Calculated properties

YMgNS (space group R-3m) by rVV10 → volume 18.5 Å³ per atom